Computed values

MnFe2Co4Ni5 (space group Pmm2)
functional: PBE
longest Ni–X distance (X = first-shell neighbor): 2.539 Å

HfNiGe2 (space group Pmc21)
functional: PBE
longest Ni–X distance (X = first-shell neighbor): 2.554 Å

RuPtNi2Ge4 (space group Pm), +1.2% biaxial strain in the (001) plane
functional: PBEsol
longest Ni–X distance (X = first-shell neighbor): 2.958 Å
strain component in the direction normal to (001): -1.430 %

Hf2Ni3Si4 (space group Cmce), +1% biaxial strain in the (001) plane
functional: r2SCAN
longest Ni–X distance (X = first-shell neighbor): 2.823 Å
strain component in the direction normal to (001): -0.669 %

MnFePd3Ni3 (space group Amm2), +1.5% biaxial strain in the (001) plane
functional: PBEsol
longest Ni–X distance (X = first-shell neighbor): 2.678 Å
strain component in the direction normal to (001): -1.741 %

Ni3B (space group Pnma)
functional: r2SCAN
longest Ni–X distance (X = first-shell neighbor): 2.029 Å

NiPt3Pd2Au2 (space group Fmm2), +2.25% biaxial strain in the (010) plane
functional: PBE
longest Ni–X distance (X = first-shell neighbor): 2.957 Å
strain component in the direction normal to (010): -2.139 %

RuNi3Ge4 (space group Pm), +2.4% uniaxial strain along [001]
functional: PBEsol
longest Ni–X distance (X = first-shell neighbor): 2.897 Å
average Poisson strain: -0.759 %

MnP-type NiSi, +2.4% biaxial strain in the (001) plane
functional: PBEsol
longest Ni–X distance (X = first-shell neighbor): 2.711 Å
strain component in the direction normal to (001): -2.476 %

Mn2PtNi5 (space group Cmmm)
functional: PBEsol
longest Ni–X distance (X = first-shell neighbor): 2.616 Å

HfNiSi4 (space group P2/c), at 3 GPa
functional: PBEsol
longest Ni–X distance (X = first-shell neighbor): 2.423 Å
volumetric strain: -2.853 %

CuCoPtNi (space group Pmmm), +1.5% biaxial strain in the (100) plane
functional: LDA
longest Ni–X distance (X = first-shell neighbor): 2.586 Å
strain component in the direction normal to (100): -1.852 %

Mn5NiSnGe (space group Amm2), -0.5% uniaxial strain along [001]
functional: PBE
longest Ni–X distance (X = first-shell neighbor): 2.795 Å
average Poisson strain: 0.140 %

ordered NiGe0.5Si0.5 (space group P21/m), at 4 GPa
functional: PBE
longest Ni–X distance (X = first-shell neighbor): 2.834 Å
volumetric strain: -2.524 %

orthorhombic NiGe, -1% biaxial strain in the (010) plane
functional: PBE
longest Ni–X distance (X = first-shell neighbor): 2.821 Å
strain component in the direction normal to (010): 1.229 %

Ni3Cu3Sn2 (space group Pmm2), +3% biaxial strain in the (100) plane
functional: r2SCAN
longest Ni–X distance (X = first-shell neighbor): 2.829 Å
strain component in the direction normal to (100): -2.612 %